LaCu2GaAl [P4/nmm] | r2SCAN | plasma frequency ωp 4.76 eV | √⟨v_F²⟩ 4.88 ×10⁵ m/s | λ × ρ0 11.5 ×10⁻¹⁶ Ω m² | lowest Drude plasma frequency 3.93 eV | maximum plasma frequency 5.13 eV | ρλ along the most favorable axis 10.1 ×10⁻¹⁶ Ω m²
Pd2Ni2Ti2HfAs4 [Pm, No. 6] | r2SCAN | plasma frequency ωp 1.00 eV | √⟨v_F²⟩ 2.29 ×10⁵ m/s | λ × ρ0 116 ×10⁻¹⁶ Ω m² | lowest Drude plasma frequency 0.79 eV | maximum plasma frequency 1.12 eV | ρλ along the most favorable axis 87.6 ×10⁻¹⁶ Ω m²
YbC6 [P6_3/mmc, No. 194] | r2SCAN | plasma frequency ωp 5.33 eV | √⟨v_F²⟩ 6.66 ×10⁵ m/s | λ × ρ0 11.9 ×10⁻¹⁶ Ω m² | lowest Drude plasma frequency 3.98 eV | maximum plasma frequency 5.89 eV | ρλ along the most favorable axis 9.81 ×10⁻¹⁶ Ω m²
Rh5NiTi2 [Pbam, No. 55] | r2SCAN | plasma frequency ωp 4.58 eV | √⟨v_F²⟩ 4.00 ×10⁵ m/s | λ × ρ0 10.1 ×10⁻¹⁶ Ω m² | lowest Drude plasma frequency 4.21 eV | maximum plasma frequency 4.87 eV | ρλ along the most favorable axis 9.25 ×10⁻¹⁶ Ω m²